{"compound": "lattice diffusion of W in fcc Ir", "method": "DFT (PBEsol)", "remark": "the same calculation in r2SCAN missed its lab check", "migration barrier of the pair of substitutional W and a vacancy on Ir sites [eV]": 3.34}